{"formula": "reaction Ti(N(CH3)2)2CpN* + H* → Ti(N(CH3)2)CpN* + HN(CH3)2* on N/Ti-terminated TiN(100)", "xc": "harmonic transition-state theory on RPBE//rev-vdW-DF2", "log10 of the forward rate constant in s⁻¹ at 200 °C, per site at unit coverages": 4.1, "log10 of the forward rate constant in s⁻¹ at 300 °C, per site at unit coverages": 5.7, "log10 of the forward rate constant in s⁻¹ at 400 °C, per site at unit coverages": 6.9, "log10 of the reverse rate constant in s⁻¹ at 300 °C, per site at unit coverages": -7.0}
{"formula": "the reaction Ir(MeCp)(chd)* + O* → Ir(chd)* + cyclo[C(CH3)(O)CHCHCHCH]* on Ir(111)", "case": "chd: 1,3-cyclohexadiene", "xc": "harmonic transition-state theory on rev-vdW-DF2", "remark": "this method missed its lab check on barriers; the path may rise further; only an estimate, as no saddle converged", "log10 of the forward rate constant in s⁻¹ at 200 °C, per site at unit coverages": 6.5, "log10 of the forward rate constant in s⁻¹ at 300 °C, per site at unit coverages": 7.6, "log10 of the forward rate constant in s⁻¹ at 400 °C, per site at unit coverages": 8.4, "log10 of the reverse rate constant in s⁻¹ at 300 °C, per site at unit coverages": -13.9}
{"formula": "the reaction SiH2I* → SiH2* + I* on Si-terminated NbSi2(10-12)", "xc": "harmonic transition-state theory on RPBE//rev-vdW-DF2", "remark": "a bond is so stretched that an adsorbate may be little more than its pieces; the saddle has no imaginary mode on a rigid slab", "log₁₀ of the forward rate constant kf (s⁻¹) at 200 °C": 12.2, "log₁₀ of the forward rate constant kf (s⁻¹) at 300 °C": 12.2, "log₁₀ of the forward rate constant kf (s⁻¹) at 400 °C": 12.2}
{"formula": "surface reaction RhI(ads) → Rh(ads) + I(ads) on Rh(111)", "xc": "harmonic transition-state theory on rev-vdW-DF2", "remark": "this method missed its lab check on barriers", "log₁₀ of the forward rate constant kf (s⁻¹) at 200 °C": 10.5, "log₁₀ of the forward rate constant kf (s⁻¹) at 300 °C": 10.8, "log₁₀ of the forward rate constant kf (s⁻¹) at 400 °C": 11.0, "log10 of the reverse rate constant in s⁻¹ at 300 °C, per site at unit coverages": 11.3}
{"formula": "the reaction CCC* → C2* + C* on Si-terminated NiSi2(111)", "xc": "harmonic transition-state theory on rev-vdW-DF2", "remark": "this method missed its lab check on barriers; the surface itself rearranges", "log₁₀ of the forward rate constant kf (s⁻¹) at 200 °C": -4.0, "log₁₀ of the forward rate constant kf (s⁻¹) at 300 °C": -1.1, "log₁₀ of the forward rate constant kf (s⁻¹) at 400 °C": 1.0, "log10 of the reverse rate constant in s⁻¹ at 300 °C, per site at unit coverages": 6.8}
{"formula": "reaction Mo(C6H6)* + O* → Mo(cyclo[CCHCHCHCHCH])* + OH* on Mo(110)", "xc": "harmonic transition-state theory on rev-vdW-DF2", "remark": "this method missed its lab check on barriers", "log10 of the forward rate constant in s⁻¹ at 200 °C, per site at unit coverages": -2.3, "log10 of the forward rate constant in s⁻¹ at 300 °C, per site at unit coverages": 0.4, "log10 of the forward rate constant in s⁻¹ at 400 °C, per site at unit coverages": 2.2, "log10 of the reverse rate constant in s⁻¹ at 300 °C, per site at unit coverages": 6.7}
{"formula": "the reaction MoCl5* + SiI3* → MoCl4* + SiClI3* on Si-terminated tetragonal MoSi2(112)", "xc": "harmonic transition-state theory on rev-vdW-DF2", "remark": "this method missed its lab check on barriers; close to its periodic image, so may depend on the cell's size; a much lower path may exist; only an estimate, as no saddle converged; further bonds break past the saddle", "log10 of the forward rate constant in s⁻¹ at 200 °C, per site at unit coverages": -0.5, "log10 of the forward rate constant in s⁻¹ at 300 °C, per site at unit coverages": 1.7, "log10 of the forward rate constant in s⁻¹ at 400 °C, per site at unit coverages": 3.2}
{"formula": "reaction Ru(cod)* → Ru(cyclo[CCH2CH2CHCHCH2CH2CH])* + H* on Ru(0001)", "case": "cod: 1,5-cyclooctadiene", "xc": "harmonic transition-state theory on RPBE//rev-vdW-DF2", "log₁₀ of the forward rate constant kf (s⁻¹) at 200 °C": 10.3, "log₁₀ of the forward rate constant kf (s⁻¹) at 300 °C": 10.7, "log₁₀ of the forward rate constant kf (s⁻¹) at 400 °C": 11.0, "log10 of the reverse rate constant in s⁻¹ at 300 °C, per site at unit coverages": 9.3}
{"formula": "the reaction cyclo[C(CH2CH3)(SiCl3)CHCHCHCH]* → (EtCp)* + SiCl3* on Si-terminated IrSi(011) (axes b < a < c)", "xc": "harmonic transition-state theory on optB88-vdW//rev-vdW-DF2", "remark": "the same calculation in rev-vdW-DF2 missed its lab check on barriers; only an estimate, as no saddle converged", "log₁₀ of the forward rate constant kf (s⁻¹) at 200 °C": -5.9, "log₁₀ of the forward rate constant kf (s⁻¹) at 300 °C": -2.2, "log₁₀ of the forward rate constant kf (s⁻¹) at 400 °C": 0.4, "log10 of the reverse rate constant in s⁻¹ at 300 °C, per site at unit coverages": -11.1, "base-10 logarithm of the reactive sticking coefficient at 300 °C": -6.6}
{"formula": "Al(CH₃)_ads + H_ads → Al_ads + CH₄_ads on aluminum-terminated Al₃Ti(110)", "xc": "harmonic transition-state theory on r2SCAN+rVV10//rev-vdW-DF2", "remark": "the same calculation in rev-vdW-DF2 missed its lab check on barriers; a lower path, on which other bonds change too, may exist", "log10 of the forward rate constant in s⁻¹ at 200 °C, per site at unit coverages": -7.4, "log10 of the forward rate constant in s⁻¹ at 300 °C, per site at unit coverages": -3.9, "log10 of the forward rate constant in s⁻¹ at 400 °C, per site at unit coverages": -1.4, "log10 of the reverse rate constant in s⁻¹ at 300 °C, per site at unit coverages": -3.7}
{"formula": "RhCl(CO)₂* dissociation into RhCl(CO)* and CO* on the Al/Rh-terminated RhAl(110) surface", "xc": "harmonic transition-state theory on rev-vdW-DF2", "remark": "this method missed its lab check on barriers; it probably has a faster way to split", "log₁₀ of the forward rate constant kf (s⁻¹) at 200 °C": 11.0, "log₁₀ of the forward rate constant kf (s⁻¹) at 300 °C": 11.3, "log₁₀ of the forward rate constant kf (s⁻¹) at 400 °C": 11.6, "log10 of the reverse rate constant in s⁻¹ at 300 °C, per site at unit coverages": 4.8, "base-10 logarithm of the reactive sticking coefficient at 300 °C": 0.0}
{"formula": "decomposition SiCl₂F* → SiClF* + Cl* over Ni-terminated δ-Ni₂Si(100), indexed with b < a < c", "xc": "harmonic transition-state theory on RPBE//rev-vdW-DF2", "remark": "only an estimate, as no saddle converged", "log₁₀ of the forward rate constant kf (s⁻¹) at 200 °C": 8.5, "log₁₀ of the forward rate constant kf (s⁻¹) at 300 °C": 9.2, "log₁₀ of the forward rate constant kf (s⁻¹) at 400 °C": 9.7, "log10 of the reverse rate constant in s⁻¹ at 300 °C, per site at unit coverages": 8.8}
{"formula": "the reaction N(CH3)2* → CH3NCH2* + H* on Al/Co-terminated CoAl(110)", "xc": "harmonic transition-state theory on rev-vdW-DF2", "remark": "this method missed its lab check on barriers", "log₁₀ of the forward rate constant kf (s⁻¹) at 200 °C": 11.0, "log₁₀ of the forward rate constant kf (s⁻¹) at 300 °C": 11.4, "log₁₀ of the forward rate constant kf (s⁻¹) at 400 °C": 11.7, "log10 of the reverse rate constant in s⁻¹ at 300 °C, per site at unit coverages": 2.8}
{"formula": "the reaction MoI* → Mo* + I* on Si-terminated Mo3Si(110)", "xc": "harmonic transition-state theory on optB88-vdW//rev-vdW-DF2", "remark": "the same calculation in rev-vdW-DF2 missed its lab check on barriers", "log₁₀ of the forward rate constant kf (s⁻¹) at 200 °C": 2.7, "log₁₀ of the forward rate constant kf (s⁻¹) at 300 °C": 4.4, "log₁₀ of the forward rate constant kf (s⁻¹) at 400 °C": 5.6, "log10 of the reverse rate constant in s⁻¹ at 300 °C, per site at unit coverages": 10.9}
{"formula": "Ta(CH₃OH)(NH)(ads) → Ta(NH)(ads) + CH₃OH(ads) on ε-TaN(101̄1) (N termination)", "xc": "harmonic transition-state theory on RPBE//rev-vdW-DF2", "log₁₀ of the forward rate constant kf (s⁻¹) at 200 °C": 3.9, "log₁₀ of the forward rate constant kf (s⁻¹) at 300 °C": 5.6, "log₁₀ of the forward rate constant kf (s⁻¹) at 400 °C": 6.8, "log10 of the reverse rate constant in s⁻¹ at 300 °C, per site at unit coverages": 4.9}
{"formula": "SiBrI₂(a) → SiI₂(a) + Br(a) on the Si-terminated (112) face of the tetragonal polymorph of WSi₂", "xc": "harmonic transition-state theory on r2SCAN+rVV10//rev-vdW-DF2", "remark": "the same calculation in rev-vdW-DF2 missed its lab check on barriers; the saddle has no imaginary mode on a rigid slab", "log₁₀ of the forward rate constant kf (s⁻¹) at 200 °C": 11.2, "log₁₀ of the forward rate constant kf (s⁻¹) at 300 °C": 11.4, "log₁₀ of the forward rate constant kf (s⁻¹) at 400 °C": 11.6}
{"formula": "reaction P2* → 2 P* on Si-terminated MnP-type RhSi(011) (axes b < a < c)", "xc": "harmonic transition-state theory on optB88-vdW//rev-vdW-DF2", "remark": "the same calculation in rev-vdW-DF2 missed its lab check on barriers", "log₁₀ of the forward rate constant kf (s⁻¹) at 200 °C": 8.7, "log₁₀ of the forward rate constant kf (s⁻¹) at 300 °C": 9.5, "log₁₀ of the forward rate constant kf (s⁻¹) at 400 °C": 10.0, "log10 of the reverse rate constant in s⁻¹ at 300 °C, per site at unit coverages": 8.7}
{"formula": "the reaction SiH3SiH2* → SiH3* + SiH2* on Ni(111)", "xc": "harmonic transition-state theory on rev-vdW-DF2", "remark": "this method missed its lab check on barriers; the path may rise further; a lower path, on which other bonds change too, may exist; only an estimate, as no saddle converged; further bonds break past the saddle", "log₁₀ of the forward rate constant kf (s⁻¹) at 200 °C": 7.2, "log₁₀ of the forward rate constant kf (s⁻¹) at 300 °C": 8.0, "log₁₀ of the forward rate constant kf (s⁻¹) at 400 °C": 8.6, "log10 of the reverse rate constant in s⁻¹ at 300 °C, per site at unit coverages": -2.4}
{"formula": "CH₃CHCH₂* -> CH₃CHCH* + H* on γ-TiAl(110) with Al termination", "xc": "harmonic transition-state theory on r2SCAN+rVV10//rev-vdW-DF2", "remark": "the same calculation in rev-vdW-DF2 missed its lab check on barriers; the slab's lower magnetic state isn't used", "log₁₀ of the forward rate constant kf (s⁻¹) at 200 °C": 7.7, "log₁₀ of the forward rate constant kf (s⁻¹) at 300 °C": 8.3, "log₁₀ of the forward rate constant kf (s⁻¹) at 400 °C": 8.7, "log10 of the reverse rate constant in s⁻¹ at 300 °C, per site at unit coverages": 3.5, "base-10 logarithm of the reactive sticking coefficient at 300 °C": -3.9}
{"formula": "surface reaction Si₂H₆* + Cl* → SiH₃SiH₂* + HCl* on the Si-terminated TaSi₂(101̄2) surface", "xc": "harmonic transition-state theory on optB88-vdW//rev-vdW-DF2", "remark": "the same calculation in rev-vdW-DF2 missed its lab check on barriers; an adsorbate has partly split; a lower path, on which other bonds change too, may exist", "log10 of the forward rate constant in s⁻¹ at 200 °C, per site at unit coverages": -6.2, "log10 of the forward rate constant in s⁻¹ at 300 °C, per site at unit coverages": -2.5, "log10 of the forward rate constant in s⁻¹ at 400 °C, per site at unit coverages": 0.1}
{"formula": "reaction OH* → H* + O* on Mo/N-terminated β-Mo2N(001)", "xc": "harmonic transition-state theory on rev-vdW-DF2", "remark": "this method missed its lab check on barriers", "log₁₀ of the forward rate constant kf (s⁻¹) at 200 °C": 6.7, "log₁₀ of the forward rate constant kf (s⁻¹) at 300 °C": 7.9, "log₁₀ of the forward rate constant kf (s⁻¹) at 400 °C": 8.7, "log10 of the reverse rate constant in s⁻¹ at 300 °C, per site at unit coverages": 3.2}
{"formula": "elementary step *AlH₃(N(CH₃)₃) → *AlH₃ + *N(CH₃)₃ on the Al termination of Al₃Ta(110)", "xc": "harmonic transition-state theory on optB88-vdW//rev-vdW-DF2", "remark": "the same calculation in rev-vdW-DF2 missed its lab check on barriers", "log₁₀ of the forward rate constant kf (s⁻¹) at 200 °C": 7.6, "log₁₀ of the forward rate constant kf (s⁻¹) at 300 °C": 8.6, "log₁₀ of the forward rate constant kf (s⁻¹) at 400 °C": 9.3, "log10 of the reverse rate constant in s⁻¹ at 300 °C, per site at unit coverages": 6.0, "base-10 logarithm of the reactive sticking coefficient at 300 °C": 0.0}
{"formula": "reaction Cu(hfac)2* → Cu(CF3C(O)CC(CF3)O)(hfac)* + H* on Al-terminated θ-CuAl2(001) precovered with 3.8 C2H5 per nm²", "case": "1.83 nm² cell, hfac: hexafluoroacetylacetonate", "xc": "harmonic transition-state theory on optB88-vdW//rev-vdW-DF2", "remark": "the same calculation in rev-vdW-DF2 missed its lab check on clean surfaces' barriers; the surface itself rearranges; the barrier may be too high, as the path starts above the reactants' lowest state; the layer rearranges into a higher form than its reference, and a lower one may exist; may be too fast, as any rise to the separated fragments isn't counted", "log₁₀ of the forward rate constant kf (s⁻¹) at 200 °C": -12.0, "log₁₀ of the forward rate constant kf (s⁻¹) at 300 °C": -7.5, "log₁₀ of the forward rate constant kf (s⁻¹) at 400 °C": -4.4}
{"formula": "reaction Al(C2H5)(acac)* → Al(acac)* + C2H5* on Al-terminated RuAl(100)", "case": "acac: acetylacetonate", "xc": "harmonic transition-state theory on rev-vdW-DF2", "remark": "this method missed its lab check on barriers", "log₁₀ of the forward rate constant kf (s⁻¹) at 200 °C": -3.2, "log₁₀ of the forward rate constant kf (s⁻¹) at 300 °C": -0.5, "log₁₀ of the forward rate constant kf (s⁻¹) at 400 °C": 1.4, "log10 of the reverse rate constant in s⁻¹ at 300 °C, per site at unit coverages": 4.7}